At the r2SCAN level, inverse spinel CuGa2O4 (space group Imma) shows an atomic volume of 10.2 A^3/atom.
According to r2SCAN, lithium neodymium osmium oxide (LiNd$_{2}$OsO$_{6}$) (space group P2$_{1}$/c) has an atomic volume of 12.1 A^3/atom.